When oxygen vacancy with incorporated chlorine near the interface between amorphous HfO2 and the amorphous In2O3 beneath it (2.0 Å into the amorphous HfO2 from interface 1) is calculated with HSE06 hybrid DFT (remark: one site in one model; includes a wider rearrangement of the stack; this method missed its lab check), the Fermi level above the amorphous In2O3 VBM at which charge states +3 and +1 have equal formation energy is 1.45 eV.